DFT results

According to HSE06, Mg<sub>3</sub>Al<sub>4</sub>O<sub>9</sub> (space group P-1, No. 2) has a magnetic moment per atom of 0.00 μB/atom.

At the r²SCAN level, the N interstitial (N<sub>i</sub>) in Sc<sub>2</sub>ZrGa (space group P4/mmm, No. 123) shows a binding energy (BE) of one additional N atom of 4.26 eV, an excess volume of the cell with one added N atom over the pristine cell of 1.4 Å^3 and a change in total magnetic moment of the cell on adding one N atom of -3.65 μB.

According to r²SCAN, LuNi<sub>5</sub> (space group P6/mmm, No. 191) has a theoretical bandgap energy of 0.00 eV.

According to r2SCAN+rVV10, ZrBi2 (space group Pnma) has a mean energy for a set of vacant lattice sites of 0.86 eV.

According to the study of doping limits (r2SCAN+rVV10, against HSE06's band edges), K2LiVSe4 (space group Fddd) has an n-type doping limit below the CBM of 0.38 eV and a lowest Fermi level attainable by p-type doping, referenced to the VBM of 0.31 eV.

At the r²SCAN level, TlSr<sub>2</sub>MnMoReO<sub>12</sub> (space group C2/c, No. 15) shows a shear modulus of 21 GPa and a tensile modulus of 55 GPa.

At the r²SCAN level, Ag<sub>4</sub>CdGe<sub>2</sub>S<sub>7</sub> (space group Cc, No. 9) shows a calculated density of 4.78 g/cm^3, an energy relative to the most stable decomposition products of 4 meV per atom and a cohesive energy (E<sub>coh</sub>) of 3.31 eV/atom.

According to r2SCAN+D4, TaTe2 (space group C2/m) has a formation energy from the elements of -0.41 eV/atom.

At the r2SCAN+rVV10 level, Ti13Se12S14 (space group P-3m1) shows a shear modulus of 27 GPa and a tensile modulus of 66 GPa.

According to RPBE, the (10-10) surface of NiPt2SnSb2 (space group P63/mmc) has an E<sub>ad</sub> of H using RPBE of -0.18 eV, an E<sub>ad</sub> of S using RPBE of -0.22 eV and a ΔE_H* − ΔE_S* (RPBE) of 0.05 eV.

At the r²SCAN level, the (010) surface of Zn<sub>6</sub>GaHfTiO<sub>4</sub>N<sub>5</sub> (space group Cc, No. 9) (remark: on (010), C next to Hf, H to O) shows a CH<sub>4</sub> dissociated-state energy with the fragments next to each other (r2SCAN meta-GGA) of -0.46 eV.

At the r2SCAN+U level, the (010) surface of NiWO4 (space group P2/c) shows a surface energy γ of 0.78 J/m².

At the r2SCAN+rVV10 level, NiPtSiP<sub>2</sub>Se (space group Pca2<sub>1</sub>, No. 29) shows a calculated density of 7.58 g/cm^3, an energy relative to the most stable decomposition products of 96 meV per atom and a cohesive energy (E<sub>coh</sub>) of 4.84 eV/atom.

At the r²SCAN level, CoPt (space group R-3m, No. 166) shows a calculated density of 15.78 g/cm^3, a cohesive energy (E<sub>coh</sub>) of 5.22 eV/atom and a DOS(E<sub>F</sub>) of 0.807 per eV per atom. Measurements on CoPt (P4/mmm) find a density of 15.5 g/cm³.

According to r²SCAN, Ga<sub>13</sub>BiAs<sub>12</sub> (space group R3, No. 146) has a magnetic moment per atom of 0.00 μB/atom.

At the r2SCAN+rVV10 level, LaZn<sub>3</sub>P<sub>3</sub> (space group P6<sub>3</sub>/mmc, No. 194) shows a calculated density of 5.02 g/cm^3, an energy relative to the most stable decomposition products of 14 meV per atom and a cohesive energy (E<sub>coh</sub>) of 3.59 eV/atom.

At the HSE06 level, GaCrO3 (space group C2/m) shows a theoretical smallest direct gap of 4.55 eV.

According to r2SCAN+U, with faces that a learned potential relaxed and DFT didn't, hexagonal perovskite barium nickelate has an energy of formation of a 5 nm nanocrystal based on surface slabs optimised with an ML potential instead of DFT of -1.758 eV/atom.

At the r2SCAN+rVV10 level, K<sub>2</sub>ZnTe<sub>2</sub> (space group Ibam, No. 72) shows a calculated density of 3.81 g/cm^3, an energy relative to the most stable decomposition products of -51 meV per atom and a cohesive energy (E<sub>coh</sub>) of 2.74 eV/atom.

According to r2SCAN+rVV10, Ba<sub>4</sub>La(BO<sub>3</sub>)<sub>3</sub>Te (space group C222<sub>1</sub>, No. 20) has an average volume per atom of 17.1 A^3/atom.

According to r²SCAN, the (111) surface of NiGaSn (space group Cmce, No. 64) (spin-unpolarized) has a surface energy γ of 0.79 J/m².

At the r2SCAN+rVV10 level, Ba<sub>2</sub>MgH<sub>6</sub> (space group R-3m, No. 166) shows a shear modulus of 32 GPa and a tensile modulus of 75 GPa.

According to r²SCAN, the (0001) surface of Zr<sub>12</sub>PdC<sub>8</sub>Sb<sub>8</sub> (space group R-3m, No. 166) has a surface energy γ of 0.31 J/m².

At the HSE06 level, LuAg<sub>6</sub>ScSb<sub>4</sub>S<sub>12</sub> (space group R3, No. 146) shows a theoretical bandgap energy of 1.91 eV.

At the r²SCAN level, Mg<sub>2</sub>Rh<sub>2</sub>Al (space group I4/mmm, No. 139) shows an average volume per atom of 15.4 A^3/atom.

According to HSE06, Ca<sub>4</sub>Sb<sub>6</sub>O<sub>19</sub> (space group I23, No. 197) has a theoretical bandgap energy of 4.22 eV.

According to r²SCAN, Li<sub>7</sub>Pt<sub>2</sub>Ag<sub>9</sub>Sn<sub>6</sub> (space group P3m1, No. 156) has a bulk modulus B of 72 GPa.

According to r2SCAN+rVV10, Sr<sub>6</sub>BeTh<sub>6</sub>F<sub>30</sub> (space group R-3, No. 148) has a formation energy from the elements of -4.16 eV/atom.

According to r²SCAN, BiNb<sub>2</sub>SbO<sub>8</sub> (space group P2<sub>1</sub>, No. 4) has a magnetic moment per atom of 0.00 μB/atom.

At the r²SCAN level, Mg5PdCd4Si10P20 (space group I-4) shows a bulk modulus B of 81 GPa.

At the r2SCAN+U level, the (100) surface of Cu<sub>3</sub>Mn<sub>2</sub>Ta<sub>2</sub>O<sub>12</sub> (space group Pn-3, No. 201) shows a surface energy γ of 1.33 J/m².

At the r2SCAN, without spin-orbit coupling, over all directions level, CdZnSeS (space group P222, No. 16) shows an electron band mass of 0.15 m0.